Calculated properties

[SevenNet-0 (machine-learned potential)] bcc In: total-energy difference E − E_R-3m = 11.63 meV atom⁻¹
[LDA] YCl (space group P63mc): total-energy difference E − E_R-3m = 92.02 meV atom⁻¹
[GFN1-xTB (tight binding)] 4H-GeC, started as P63mc (form 1): total-energy difference E − E_R-3m = 79.25 meV atom⁻¹
[PBEsol] GeSb2Te4 (space group I-4m2) (remark: doubtful: it includes the strain energy of another functional's geometry): total-energy difference E − E_R-3m = 5.43 meV atom⁻¹
[PW91] FeCuSe2 (space group P-42m) (remark: not the ground state; doubtful: it includes the strain energy of another functional's geometry): total-energy difference E − E_R-3m = -77.89 meV atom⁻¹
[PBE] CdCl2 (space group P-4m2) (remark: doubtful: it includes the strain energy of another functional's geometry): total-energy difference E − E_R-3m = 49.72 meV atom⁻¹
[LDA] ScHO2 (space group P6_3/mmc) (remark: doubtful: it includes the strain energy of another functional's geometry): total-energy difference E − E_R-3m = 2.11 meV atom⁻¹
[PBEsol] HfZrO4 (space group P21/c): total-energy difference E − E_R-3m = 8.24 meV atom⁻¹
[PBEsol] Pb2SSe (space group P4/mmm): total-energy difference E − E_R-3m = 13.09 meV atom⁻¹
[rev-vdW-DF2] hexagonal graphite (C): total-energy difference E − E_R-3m = -0.56 meV atom⁻¹
[r2SCAN] ScAlN2 (space group Pna21) (remark: doubtful: it includes the strain energy of another functional's geometry): total-energy difference E − E_R-3m = -3.63 meV atom⁻¹
[PET-OMat-S+D3(BJ) (machine-learned potential)] ZnMg3O4 (space group Pm-3m): total-energy difference E − E_R-3m = -3.09 meV atom⁻¹
[LAK] HfSnO4 (space group Cmmm) (remark: doubtful: it includes the strain energy of another functional's geometry): total-energy difference E − E_R-3m = -200.4 meV atom⁻¹
[LDA (VWN)] Ag (space group Fm-3m) (remark: doubtful: it includes the strain energy of another functional's geometry): total-energy difference E − E_R-3m = -1.10 meV atom⁻¹
[r2SCAN] ZnMgSe2 (space group P3m1) (remark: doubtful: it includes the strain energy of another functional's geometry): total-energy difference E − E_R-3m = -163.6 meV atom⁻¹
[PBEsol] CoLiO2 (space group P6_3mc): total-energy difference E − E_R-3m = 18.08 meV atom⁻¹
[LDA] zinc-blende SnGe (remark: doubtful: it includes the strain energy of another functional's geometry): total-energy difference E − E_R-3m = -79.89 meV atom⁻¹
[MEAM (force field)] Ni3Co (space group P6_3/mmc): total-energy difference E − E_R-3m = 16.77 meV atom⁻¹
[WC] GaP (space group P6_3/mmc) (remark: doubtful: it includes the strain energy of another functional's geometry): total-energy difference E − E_R-3m = 264.6 meV atom⁻¹
[MACE-MPA-0 (machine-learned potential)] L10 FeNi: total-energy difference E − E_R-3m = -74.74 meV atom⁻¹
[vdW-DF-cx] NaCoO2 (space group Pmmn) (remark: doubtful: it includes the strain energy of another functional's geometry): total-energy difference E − E_R-3m = 157.9 meV atom⁻¹
[r2SCAN] TiS (space group P-6m2) (remark: doubtful: it includes the strain energy of another functional's geometry): total-energy difference E − E_R-3m = -158.6 meV atom⁻¹
[RPBE] zinc-blende SiGe (space group F-43m) (remark: doubtful: it includes the strain energy of another functional's geometry): total-energy difference E − E_R-3m = 10.56 meV atom⁻¹
[SevenNet-0 (machine-learned potential)] AlB2-type CaSi2: total-energy difference E − E_R-3m = 58.05 meV atom⁻¹